First-principles data

- MnPo2O6 [P21/c]: r2SCAN+U hole effective density of states (Nv) at 300 K 1.1e+20 per cm³, separation of the two highest valence bands in the VBM spin channel 0.00 eV, depth of the opposite-spin valence-band top below the VBM 0.24 eV
- Fr3PuF7 [Cm]: r2SCAN hole effective density of states (Nv) at 300 K 1.7e+21 per cm³, separation of the two highest valence bands in the VBM spin channel 0.01 eV, depth of the opposite-spin valence-band top below the VBM 1.71 eV